DFT results

We ran r2SCAN+SOC on Ag substituting for In (5-fold site) in SrMgIn3 (I-4m2) (1 in 15) and found that its DOS near EF (about ±0.4 eV) is 0.291 states/eV per atom.

We ran r2SCAN+SOC on neutral antisite Cu on the Al sublattice in PtCu2Al (I-4m2, #119) (32 atoms per supercell) and found that its DOS near EF (about ±0.4 eV) is 0.313 states/eV per atom.

We ran BLYP on Ti replacing Ir in pyrite IrO2 (1 of 16 replaced) and found that its DOS near EF (about ±0.4 eV) is 0.576 states/eV per atom.

When CaIrAl4Si2 (P4/mmm, #123) is calculated with r²SCAN, the DOS near EF (about ±0.4 eV) is 0.200 states/eV per atom.

When AgAu5Sn4Sb4 (P-1, #2) is calculated with PBEsol, the DOS near EF (about ±0.4 eV) is 0.402 states/eV per atom.

We ran HSE06 on Ba2TiNbO6 (Fm-3m, #225) (remark: doubtful) and found that its DOS near EF (about ±0.4 eV) is 0.178 states/eV per atom.

We ran LDA on a neutral Rh-on-Hf antisite in HfIrRh2 (P4/mmm) (32-atom cell) and found that its DOS near EF (about ±0.4 eV) is 0.814 states/eV per atom.

When Sc2V2GeSi (P4mm) is calculated with HSE12s, the DOS near EF (about ±0.4 eV) is 0.481 states/eV per atom, the DOS spin polarization near EF is 30.22 % and the largest local magnetic moment (spin contribution) is 0.202 μB.

We ran BLYP on neutral antisite In on the Hf sublattice (site 2 of 2) in Hf2InTe4 (P2/m, #10) (28 atoms per supercell) and found that its DOS near EF (about ±0.4 eV) is 0.348 states/eV per atom.

When neutral antisite Pt on the W sublattice (next to 4 Pt, 4 Ru and 4 W) in W3Ru3Pt2 (Pmmm, #47) (32 atoms per supercell) is calculated with r2SCAN+SOC, the DOS near EF (about ±0.4 eV) is 0.599 states/eV per atom.

We ran rev-vdW-DF2 on Br substituting for Se (site 1 of 3) in Pt2SSe3 (P3m1) (16.7% Br) and found that its DOS near EF (about ±0.4 eV) is 0.378 states/eV per atom.

We ran HSEsol on Mg substituting for Ca in SrCa2Pt9 (C2/m) (1 in 6) and found that its DOS near EF (about ±0.4 eV) is 0.433 states/eV per atom.